Calculated properties

According to harmonic transition-state theory on optB88-vdW//rev-vdW-DF2, AlH(CH3)* → Al(CH3)* + H* on the Al-terminated NiAl(100) surface (remark: the same calculation in rev-vdW-DF2 missed its lab check on barriers) has a log10 k_fwd (s⁻¹) at 200 °C of 9.7, a log10 k_fwd (s⁻¹) at 300 °C of 10.3, a log10 k_fwd (s⁻¹) at 400 °C of 10.8 and a log10 of the reverse rate constant in s⁻¹ at 300 °C, per site at unit coverages of 7.3.

At the HSE06 hybrid DFT level, Au on Si's site with added H near the interface of SiO2 on Si0.75Ge0.25(001) strained to Si (distance from interface 1 into the Si0.75Ge0.25: 3.6 Å) (remark: one site in one model; not checked against measurements) shows a hydrogen binding energy relative to the interstitial 8.3 Å inside Si0.75Ge0.25, with the Fermi level at the valence band maximum of Si0.75Ge0.25 (positive if bound) of 0.82 eV, a hydrogen binding energy (> 0 if bound) relative to the interstitial 8.3 Å within Si0.75Ge0.25, EF at mid-gap of Si0.75Ge0.25 of 1.15 eV and a H binding energy, interstitial reference 8.3 Å into the Si0.75Ge0.25 (positive = bound), n-type limit with EF at the Si0.75Ge0.25 CBM of 0.74 eV.

At the PBEsol on HSE06 geometries level, Sc on Al's site next to Y on Al's site in wurtzite AlN in P63mc (charge -1, spin 1/2, about C1 symmetry, nucleus: Al with 4 N at 1.83 to 1.91 Å, 3.13 Å from the atom with the most spin) shows a ²⁷Al quadrupolar coupling constant of 3.56 MHz and a net unpaired spin inside the atomic Voronoi polyhedron of 0.007 electrons.

At the r2SCAN meta-GGA level, an O atom (bonded to 3 In and 1 Zn; 3.57 Å from the defect) at an O vacancy with one H 2.9 Å away (charge -1; as H on metal; the missing O was bonded to 1 In, 1 Ga and 2 Zn; the metals nearest to the vacant site are Ga at 1.7 Å, In at 1.9 Å, Zn at 2.2 Å, Zn at 2.3 Å and In at 3.6 Å) in a-In–Ga–Zn–O with cation ratio In:Ga:Zn = 3:2:1 (remark: such values missed their lab check; a learned potential made the glass; it may ionize in a larger cell; metals trap two of the electrons, and in HSE06 such forms are almost never as stable as charge +1) shows a ¹⁷O quadrupole coupling constant (C_Q) of 2.24 MHz and an EFG tensor asymmetry of 0.75.

At the LAK on r²SCAN geometries level, a Ga atom (bonded to 4 O at 1.81 to 1.92 Å) in Ga2O3 in the amorphous phase (quenched sample no. 5, free of defects) (remark: such values missed their lab check; a learned potential made the glass; the sign means little, as η is near 1) shows a nuclear quadrupole coupling constant C_Q of ⁷¹Ga of 21.2 MHz.

At the ωB97M-V/SMD//B3LYP-D4 level, Si–Si bond cleavage in the silicon cluster model SiH3-SiH3 by OH⁻ in aqueous solution (4 extra explicit H2O, [etchant] = 1 M, associative pathway) (remark: this method missed its lab check) shows a maximum Gibbs energy rise from the reactants or any minimum to a later transition state at 25 °C of 43.6 kJ mol⁻¹, a log10 of the pseudo-first-order Eyring rate constant per bond in s⁻¹ at 25 °C and 1 mol/L etchant of 5.2 and an Eyring log(k2/M⁻¹ s⁻¹) per bond at 25 °C and infinite dilution of 5.2.

According to DFT (PBEsol), a single Bi adatom at an A step (with a square microfacet) of Rh(111) has an energy change on moving from the terrace to the foot of the step of -0.969 eV.

According to DFT (PBEsol), Ru substituting for Al at the coincidence interface of Al-terminated θ-CuAl2(001) with O-terminated α-quartz SiO2(0001) (one solute atom per 1.08 nm², matched at 3:5 surface cells, rotated by 15°, SiO2 strained by 3.5% and -0.4%) (remark: the same calculation in r2SCAN missed its lab check; an idealized interface, with no sites tried inside the SiO2; the partner has distorted; a lower, rearranged form isn't counted; may depend strongly on the coverage; the conductor would break within itself first; the fracture surfaces are metastable; the bare oxygen-rich face may have a lower form) has a Rice-Wang ΔW_sep per solute, solute retained on the cleaved CuAl2 surface (< 0 embrittling) of 0.26 eV.

According to r²SCAN+rVV10, the reaction S-S + CH3OH → S-OCH3 + H-S of one molecule with one S-S bond in GeS2 glass (at one 2.06 Å bond picked for a low transition state, with the attacked S bonded to 1 S and 1 Ge, and the leaving S to 1 S and 1 Ge at an angle of 93° to the bond, with the molecule beside it, before it reacts) (remark: a learned potential made the glass) has an internuclear distance r(S–S), attacked atom to leaving atom of 2.06 angstrom, a distance between the attacked S and the O of the molecule of 2.98 angstrom, an interatomic distance between the reacting molecule's O and the migrating H of 0.97 angstrom and a r(leaving S···transferred H) of 4.72 angstrom.

At the LAK on r²SCAN geometries level, an O atom (bonded to 1 In and 2 Ga; 2.68 Å from the defect) at an O vacancy (charge +2; the missing O was bonded to 1 In and 2 Ga; nearest metals In at 2.0 Å, Ga at 2.3 Å, Ga at 2.5 Å, Ga at 3.5 Å and Ga at 3.7 Å) in a-In–Ga–Zn–O with cation ratio In:Ga:Zn = 2:3:1 (remark: such values missed their lab check; a learned potential made the glass; includes a lasting rearrangement of the glass) shows a ¹⁷O quadrupole coupling constant (C_Q) of 3.26 MHz.

According to r2SCAN meta-GGA, a B_{Ga}-In_{Ga} pair in Ga1 N1 (charge +1, C1 symmetry, local vibrational mode: the 8th highest of 9, in a phonon gap) has a mode kinetic energy fraction on N at 1.55 Å from the defect's B of 0.24, a mode kinetic energy fraction on N at 1.51 Å from the defect's B of 0.22, a proportion of the vibrational mode's kinetic energy localised on the boron of the defect of 0.18 and a mode kinetic energy fraction on N at 1.52 Å from the defect's B of 0.18.

At the PBEsol on HSE06 geometries level, Be on B's site next to C on N's site in h-BN in P63/mmc (at the measured lattice, charge +1, spin 1/2, about Cs symmetry, nucleus: N with 3 B at 1.44 to 1.45 Å, 2.48 Å from the atom with the most spin, mean of 2 alike) shows a ¹⁴N isotropic hyperfine coupling constant of 2.44 MHz, a ¹⁴N anisotropic hyperfine constant b (A∥ = a + 2b) of 1.32 MHz, a CQ(¹⁴N) of -0.22 MHz and a net unpaired spin inside the atomic Voronoi polyhedron of 0.023 electrons.

According to r2SCAN meta-GGA, Ga at the Σ13 (320)[001] symmetric tilt grain boundary in fcc Cu (most stable site, one solute atom per 0.69 nm²) has a shortest Ga–Cu interatomic distance involving the solute of 2.67 angstrom, a Bader partial charge of the Ga impurity atom of 0.27 e and a Voronoi cell volume of the Ga solute of 13.8 Å^3.

According to rev-vdW-DF2, 1,3-cyclohexadiene adsorbed on Ir(111) precovered with 5.8 CO per nm² (1.03 nm² cell, chd: 1,3-cyclohexadiene) (remark: the layer rearranges into a higher form than its reference, and a lower one may exist) has a sum of net atomic Bader charges over the adsorbate of -0.02 e, a Δφ on adsorption of -0.72 eV and a largest harmonic frequency of the adsorbed species of 3031 cm^-1.

At the ωB97X-D3(BJ) level, gaseous TaF4(NiPr2) (name: (diisopropylamido)tetrafluorotantalum) shows a widest angle at tantalum between Ta–F and Ta–N bonds of 111 degrees.

At the ωB97M-V/SMD//B3LYP-D4 level, the wet chemical oxidation of the Al-As bond in AlAs (cluster model AlCl2(H2O)-AsH2) by aqueous H2O2 (3 additional explicit water molecules, 1 M etchant, stepwise oxidation) (remark: this method missed its lab check; B3LYP-D4 and ωB97M-V disagree, so the saddle may be misplaced; probably too high, as this functional overestimates saddles with a long O-O bond; the metal has fewer neighbors than in many solids, so may react far more easily than its film; the metal may hold too few waters; ωB97M-V's barriers on metals are below measured ones) shows a maximum Gibbs energy rise from the reactants or any minimum to a later transition state at 25 °C of 86.2 kJ mol⁻¹ and a log10 of the pseudo-first-order Eyring rate constant per bond in s⁻¹ at 25 °C and 1 mol/L etchant of -2.3.

At the LAK on r²SCAN geometries level, a Zn atom (bonded to 4 O at 1.91 to 2.04 Å) in a-In–Ga–Zn–O with cation ratio In:Ga:Zn = 2:1:1 (quenched sample no. 8, free of defects) (remark: such values missed their lab check; a learned potential made the glass) shows a ⁶⁷Zn C_Q of 13.9 MHz.

According to r²SCAN+rVV10, a surface Ga atom (bonded to 3 As, and to F of the adsorbate; 2.4 Å below the adsorbate-free surface's top heavy atom) beside reacted ClF3 (split into Cl (on As), F (on As) and 2 × F (on Ga)) on bare, unpassivated (110) GaAs (surface coverage 0.74 nm⁻²) (remark: other products may be lower) has a minimum Ga–As bond length of 2.41 angstrom, a longest Ga-As bond distance of 2.45 angstrom and a d(Ga–F_ads) of 1.94 angstrom.

According to r²SCAN+rVV10, one He atom in BSG oxide with a 4:15 B-to-Si atomic ratio (simulation cell Si30B8O72) (at rest in the lowest-energy site of one cell, centered 3.18 Å from the nearest atom of the pristine glass, shortest contact He–O 3.19 Å) (remark: the glass is a bond-switching model) has a harmonic vibrational frequency of the guest's highest mode with the glass atoms frozen of 80 cm^-1.

According to B3LYP-D4/C-PCM, the second intermediate in the aqueous cleavage of the Ge-Ge bond of GeH2(GeH3)-GeH3 (a cluster model of germanium) by F⁻ (6 further explicit waters, etchant at 1 mol/L, direct path with no adduct; at this point: with the bond broken and a new group on the center) has a distance between the central Ge and the leaving Ge of 6.099 angstrom.

According to LAK on r²SCAN geometries, an O atom (bonded to 2 In, 1 Ga and 1 Zn at 1.89 to 2.39 Å) in a-In–Ga–Zn–O with cation ratio In:Ga:Zn = 3:1:1 (quenched sample no. 5, free of defects) (remark: such values missed their lab check; a learned potential made the glass) has a ¹⁷O quadrupole coupling constant (C_Q) of 4.17 MHz.

According to rev-vdW-DF2, the band of the Si-N stretch of NH2 bonded to Si (mixed with the motion of the slab's own bonds; rock of NH2 bonded to Si; 7 modes per cell) at the reacting site after the step N-MoF5* + NH3 → N-MoF4(NH2)* + HF (earlier: MoF6 binds at N-H and loses F as HF; one surface proton had also moved) on β-Si3N4(0001) surface terminated with 6.0 NH2 and 6.0 NH per nm² (1.5 nm² supercell) (remark: such values missed their lab check in r2SCAN+rVV10; the product may have lower forms) has an intensity-weighted centroid of the harmonic frequencies of 853 cm^-1.

At the r²SCAN molecular dynamics level, the recoil ejection of AlO from the surface of O-modified Al(111) (3.6 O nm⁻² added to the bare surface) (single trajectory, E_recoil = 12.33 eV, whole-group kick of AlO (shared ligands counted) outward along the normal, 6 Al-Al + 1 Al-O + 2 O-Al anchoring bonds, Al depth 0.61 Å below the highest atom, 0.83 nm² cell at 0 K) shows a height gain of the AlO after 175.65 fs of 6.51 angstrom.

According to RPBE + transition-state theory with a kT/h prefactor, an N DB with three Ga back bonds near the Al₂SiO₅/(0001) GaN interface (1.0 Å into the GaN from interface 2, the N face, (000-1), of GaN against Al2SiO5, total charge 0, reaction: N-H + H′2 → N-H′ + HH′) (remark: one path at one site in one model; not checked against measurements) has a log10 of the zero-point-energy-corrected forward reaction frequency in Hz (s⁻¹) at 125 °C of -13.0, a log10 of the zero-point-energy-corrected forward reaction frequency in Hz (s⁻¹) at 400 °C of -2.2, a log10 of the ZPE-corrected reverse rate constant in s⁻¹ at 125 °C of -12.9 and a log10 of the ZPE-corrected reverse rate constant in s⁻¹ at 400 °C of -2.1.

At the ωB97M-V/C-PCM//B3LYP-D4 level, the aqueous cleavage of the Si-N bond of Si(OSiH3)(NH2)2-NHSiH3 (a cluster model of silicon oxynitride) by two HF (3 further explicit waters, etchant at 1 mol/L, its parts already together, an alternative to the lowest path found, associative path) (remark: this method missed its lab check; ωB97M-V's Si-N barriers are far below those from measured etch rates) shows a maximum Gibbs energy rise from the reactants or any minimum to a later transition state at 25 °C of 51.7 kJ mol⁻¹.

According to r²SCAN ΔSCF on HSE06 geometries, a Zn atom (bonded to 4 O at 1.86 to 2.02 Å; 2.0 Å from the defect's centre; 1.9 Å into the amorphous In3GaZn2O8 from the interface) at N on O's site with added H (charge +5; spin moment 1 μB; 1.8 Å into the amorphous In3GaZn2O8 from the interface) in a stack of bilayer of a-HfO2 on top of a-In3GaZn2O8 (remark: atoms' shifts narrowly missed their lab check; one small model of the interface; the mean of any spin-split line; includes a wider rearrangement of the stack; atoms move off their sites) has a Zn 2p BE shift (reference: mean peak position inside the amorphous In3GaZn2O8, defect absent) of 0.94 eV.

According to r2SCAN meta-GGA, a Ga atom (neighbours O at 1.84, 1.86 and 1.88 Å; nearest metal Ga at 3.01 Å; 2.94 Å from the defect) with the most spin in its sphere at an O vacancy holding one H (charge 0; as H on metal; the missing O was bonded to 1 In and 2 Ga; nearest metals Ga at 1.8 Å, In at 2.2 Å, Ga at 2.3 Å, Ga at 3.3 Å and Ga at 3.7 Å) in amorphous indium gallium oxide with an atomic In:Ga ratio of 1:2 (remark: not checked against measurements; a learned potential made the glass; this method's Ga and In couplings were 30 to 70% too small in two measured radicals; the isotropic part lacks core polarization; this form is never the stable one in HSE06) has a ⁶⁹Ga Fermi-contact hyperfine constant of 2536 MHz, a smallest-magnitude ⁶⁹Ga A-tensor principal value of 2459 MHz, an intermediate-magnitude principal component of the gallium-69 hyperfine interaction of 2459 MHz and a ⁶⁹Ga hyperfine coupling Azz (largest-magnitude principal value) of 2689 MHz.

According to DLPNO-CCSD(T)/CBS//B3LYP-D4 plus ωB97M-V/SMD solvation, Si-Si bond cleavage in SiH(SiH3)(OH)-SiH3 (a cluster model of silicon) by NH2O⁻ in aqueous solution (3 extra explicit H2O, [etchant] = 1 M, associative pathway) (remark: this method missed its lab check) has a maximum Gibbs energy rise from the reactants or any minimum to a later transition state at 25 °C of 38.7 kJ mol⁻¹ and a log10 of the pseudo-first-order Eyring rate constant per bond in s⁻¹ at 25 °C and 1 mol/L etchant of 6.0.

At the r2SCAN meta-GGA level, Cl on C's site next to P on Si's site in 4H-SiC in P63mc (4H polytype, charge +2, on the C site with 4 Si at 1.89 Å and the Si site with 4 C at 1.89 to 1.90 Å, atom: C with 1 P at 1.80 Å and 3 Si at 1.91 to 1.92 Å, 1.8 Å from the defect) shows a ground-state partial charge on carbon from Bader analysis of -2.48 e and a change in C Bader charge relative to the perfect crystal of 0.25 e.

At the r²SCAN+rVV10 level, a gain peak (mostly the rock of CH3 bonded to N; the higher in wavenumber of 2 such) in the infrared difference spectrum (after less before, reacting groups only, field normal to the surface, 20 cm-1 line width) of the step Hf(NEtMe)4 → Hf(NEtMe)3* + NEtMe* on bare p(2x2) Ge(100) slab with buckled Ge–Ge dimers (1.3 nm² supercell) (remark: the product may have lower forms) shows a wave number (harmonic) of 1231 cm^-1.

At the r2SCAN meta-GGA level, an O atom (bonded to 2 In and 1 Ga; 2.69 Å from the defect) (the lower in coupling of 2 such) at an O vacancy holding two H (charge 0; as two H on metals; the missing O was bonded to 3 In and 1 Ga; nearest metals In at 1.9 Å, In at 2.1 Å, Ga at 2.4 Å, In at 2.5 Å and In at 3.9 Å) in amorphous indium gallium oxide with an atomic In:Ga ratio of 1:1 (remark: such values missed their lab check; a learned potential made the glass) shows a ¹⁷O quadrupole coupling constant (C_Q) of 4.42 MHz and an EFG tensor asymmetry of 0.53.

At the rev-vdW-DF2 level, the band of the antisymmetric Mo-F stretch of F bonded to Mo and Ru (the higher in wavenumber of 2 such; one mode per cell) at the reacting site after the step MoF6 → MoF5* + F* on bare (0001)-oriented Ru (1.0 nm² supercell) (remark: such values missed their lab check in r2SCAN+rVV10; the product may have lower forms) shows a wave number (harmonic) of 443 cm^-1.